Computed values

trigonal OZr2 in P-3m1, No. 164 was studied in DFT (PBEsol) (remark: without LO-TO splitting), where its highest zone-center phonon equals 408 cm-1.
Within DFT (PBEsol), tetragonal GaNi2Sc3 in P4/mmm, No. 123 (remark: without LO-TO splitting) is found to have a highest zone-center phonon of 274 cm-1.
Within DFT (PBEsol), monoclinic Mg2O4Sn in C2/m, No. 12 (remark: without LO-TO splitting) is found to have a highest zone-center phonon of 681 cm-1.
tetragonal InO4Zn3 in I-42m, No. 121 was studied in SevenNet-0 (machine-learned potential) (remark: without LO-TO splitting), where its highest zone-center phonon equals 436 cm-1.